Simulation summary

ωB97M-V/C-PCM//B3LYP-D4 predicts that H2SO4 attack on cluster-modeled low-k organosilicate (Si(CH3)(OH)2-OSiH3) in water with Si-O bond rupture (explicit solvation by 3 extra waters, 1 molar etchant in preassociated form, associative channel) (remark: this method missed its lab check) has a Gibbs energy change ΔG for forming the prereaction complex from the separated reactants at 25 °C of 6.8 kJ mol⁻¹, a Gibbs energy of activation for TS1 measured from the separated reactants (Si-O formation and H transfer, 25 °C) of 51.5 kJ mol⁻¹, a relative Gibbs energy of the intermediate adduct (25 °C, separated reactants taken as zero) of 54.2 kJ mol⁻¹, a Gibbs free energy ΔG at 25 °C of the second transition state, in which the Si–O bond breaks and H is transferred, referenced to infinitely separated reactants of 70.6 kJ mol⁻¹ and a free energy of the product complex with respect to the isolated reactants at 25 °C of 27.2 kJ mol⁻¹.
B3LYP-D4/C-PCM predicts that the cleavage of the Si-N bond in Si(NH2)3-N(SiH3)2 (Si3N4 cluster model) by aqueous HF in the presence of acetic acid (explicit solvation by 3 extra waters, 1 molar etchant in preassociated form, associative channel) (remark: this method missed its lab check; probably overstates the barrier, as another protonated group would leave first; another path, with a much lower barrier, may be taken instead; ωB97M-V's Si-N barriers are far below those from measured etch rates) has a G(top) − G(bottom) at 25 °C for the two points that set the ωB97M-V barrier of 85.1 kJ mol⁻¹.